According to PBEsol+D3, K5PS in P4/mmm, No. 123 has an average electron effective mass of 0.21 m0.
At the DFT-PBEsol level, Cd3ZnMg2S2Se4 in P1, No. 1 shows an average electron effective mass of 0.14 m0.